First-principles data

crystal  space group  system  functional  net Bader charge on Nb in the ground state [e]
monoclinic HfO2  P21/c  Al on Hf's site next to Nb on Hf's site, charge 0, atom: Nb with 7 O at 1.93 to 2.31 Å, part of the defect  DFT (r2SCAN)  2.82